DFT results

We ran r2SCAN+rVV10//PBE0-D3(BJ) on the gas-phase reaction CH3CCC(CH3)O → CH3C(O)CCCH2 + H (remark: not checked against measurements) and found that its reaction enthalpy ΔrH at T = 298 K is 345.7 kJ/mol.

We ran scalar-relativistic r2SCAN on an isolated pair of neutral Sb and Hf atoms (lowest electronic state found, spin-unrestricted) and found that its expectation value of S² at a separation of 1.5 Å is 1.04, its expectation value of S² at a separation of 1.6 Å is 1.08, its expectation value of S² at a separation of 1.8 Å is 1.01, its expectation value of S² at a separation of 2 Å is 0.76, its expectation value of S² at a separation of 2.2 Å is 0.77 and its expectation value of S² at a separation of 2.4 Å is 0.78.

We ran r2SCAN ΔSCF on r2SCAN+rVV10 geometries on an N atom (bonded to 2 C) of intact adsorbed 1,2,4-triazole on 0.5 ML O(3-fold hollow)/Mo(110)-(2×1) (adsorption density 0.89 nm⁻²) (remark: its lab check passed, but had no case like this) and found that its Fermi-referenced N 1s XPS binding energy calibrated to a single measured peak is 399.11 eV.

When Si-terminated Mo3Si(110) slab with adsorbed cyclo[CH2CH2CH2CH2CH2] is calculated with detailed balance with unit sticking on optB88-vdW//rev-vdW-DF2 (remark: the same calculation in rev-vdW-DF2 missed its lab check on binding energies), the log10(kd/s⁻¹) for desorption at 200 °C is 10.3, the log10(kd/s⁻¹) for desorption at 300 °C is 11.3 and the log10(kd/s⁻¹) for desorption at 400 °C is 11.9.

We ran DD-RSH-CAM on B-site La in cubic boron arsenide in F-43m, #216 (remark: not converged with the cell's size; less sure for a partly filled d or f shell) and found that its transition level ε(+1/0) measured from the VBM is 0.35 eV and its transition level ε(+1/0) measured down from the CBM is 1.45 eV.

When Mg on Hf's site in monoclinic HfO2 in P21/c (charge 0, C1 symmetry, local vibrational mode: the only one, mainly a stretch of O-O) is calculated with r2SCAN (remark: its lab check passed, but had no case like this; may lie within the host's longitudinal optical band), the harmonic frequency ω is 854 cm-1, the harmonic vibrational frequency with ¹⁸O substituted for ¹⁶O at the defect O atom is 830 cm-1 and the ω_harm (¹⁶O → ¹⁸O at an O 1.49 Å from the defect O) is 831 cm-1.

When a surface Ti atom (bonded to 5 N, and to O of the adsorbate; level with the adsorbate-free surface's top heavy atom) beside intact adsorbed N2O on pristine TiN (100) facet (adsorption density 0.86 nm⁻²) is calculated with r2SCAN ΔSCF on r2SCAN+rVV10 geometries (remark: its lab check passed, but had no case like this; at best metastable, as a reacted form is lower), the ΔBE(Ti 2p3/2) vs. the substrate peak is 0.41 eV, the Ti 2p3/2 CLS in the initial-state approximation, relative to the substrate peak is 0.55 eV and the final-state contribution to the Ti 2p3/2 core-level shift relative to the substrate peak is -0.14 eV.

We ran r2SCAN on r2SCAN+rVV10 geometries on a Cl atom (in Cl3Hf; bonded to Hf, and to Zn of the surface) of reacted HfCl4 (split into Cl3Hf (on F, O and Zn) and Cl (on Zn)) on fluorinated wurtzite ZnO(10-10), with 11.9 F per nm² (adsorption density 0.75 nm⁻²) (remark: the surface is metastable, as it has a lower form; other products may be lower) and found that its initial-state Bader charge of Cl (no core hole) is -0.60 e, its Q_Bader of Cl (final state, incl. core-hole charge) is 0.07 e and its number of electrons gained by the adsorbate on core-hole formation from Bader analysis, which overestimates the charge transfer is 0.22.

We ran r2SCAN on Hg2Cd in I4/mmm, #139 (r²SCAN geometry) (remark: the lattice has imaginary phonons at 295 K in one or more functionals) and found that its product of bulk resistivity and electron mean free path for current along a, with constant mean free path is 12.9 ×10⁻¹⁶ Ω m², its ρ₀λ product along c (constant mean free path approximation) is 9.41 ×10⁻¹⁶ Ω m² and its resistivity × mean free path (constant MFP, based on direction-averaged conductivity) is 11.5 ×10⁻¹⁶ Ω m².

We ran RPBE on copper in Fm-3m, #225 (stretched along [100], otherwise unconstrained) (remark: past the first instability in r2SCAN) and found that its true stress in tension at 10% strain is 8.59 GPa, its true stress in tension at 12.5% strain is 10.8 GPa, its true stress in tension at 15% strain is 12.9 GPa, its true stress in tension at 17.5% strain is 14.9 GPa, its true stress in tension at 20% strain is 16.6 GPa and its true stress in tension at 22.5% strain is 18.1 GPa.

We ran r2SCAN on a native W interstitial in Al5W in P6322, #182 (remark: not checked against measurements; its lowest form is W on Al's site plus Al interstitial; a lower path may exist; may depend on the cell's size) and found that its activation volume of migration along the c axis is 7.6 Å³, its attempt frequency ν* along the c axis (Vineyard) is 8.9 THz and its magnitude of the imaginary frequency at the saddle point along c is 3.2 THz.

When the gas-phase dissociation MePO3H2⁺ → CH3P(O)OH + OH⁺ (parent molecule: methylphosphonic acid) is calculated with ωB97M-V//ωB97X-D3(BJ) (remark: not checked against measurements), the D(0 K) is 7.98 eV.